Simulation summary

1. monoclinic hafnium oxide, lithium in an interstitial position, net charge +1 e: HSE06 (remark: rough, as an atom is too loosely held to be harmonic) stretching force constant between Li and O (the nearest O) 4.7 eV/Å², stretching force constant between Li and O (the 2nd nearest O) 2.9 eV/Å², stretching force constant between Li and O (the 3rd nearest O) 0.0 eV/Å², stretching force constant between Li and O (the 4th to 5th nearest O) -0.6 eV/Å², stretching force constant between Li and Hf (the nearest Hf) 5.9 eV/Å², stretching force constant between Li and Hf (the 2nd nearest Hf) 4.6 eV/Å²